According to TASK, H_i near the amorphous-SiO2/β-Ga2O3(-201) heterointerface (5.2 Å into the β-Ga2O3 from interface 2, bonded to 1 O at charge +1, bonded to 2 Ga at charge -1) (remark: one site in one model; its depth differs with its charge; the same calculation in HSE06 missed its lab check) has a transition level above valence band of β-Ga2O3 (+1/-1) of 3.31 eV.

According to r2SCAN, Ti on Ga's site with added H near the interface of amorphous Al2O3 on β-Ga2O3(-201) (β-Ga2O3, d = 2.3 Å from interface 1) (remark: one site in one model; its depth differs with its charge; not checked against measurements) has a transition level above valence band of β-Ga2O3 (+2/+1) of 2.85 eV.